{"formula": "monoclinic BiLa₂O₅", "sg": "No. 5", "xc": "HSE06 hybrid DFT", "calculated direct gap Eg^dir [eV]": 2.50, "calculated band gap with SOC [eV]": 2.02, "calculated min. direct gap (incl. SOC) [eV]": 2.46}